First-principles data

Ir2InGa2 (I4/mmm, tetragonal) by r²SCAN → real part of the dielectric function at 633 nm -1.6, Im(ε) at 633 nm 18
Sr3TeO6 (strontium orthotellurate) (P21/c, monoclinic) by r²SCAN → 5s-projected electron count per Te site in the occupied bands 0.7, occupied Te 5s band centre relative to the VBM -8.47 eV, 5p-projected electron count per Te site in the occupied bands 1.2, occupied Te 5p band centre relative to the VBM -4.56 eV, 2p-projected electron count per O site in the occupied bands 5.2, occupied O 2p band centre relative to the VBM -1.65 eV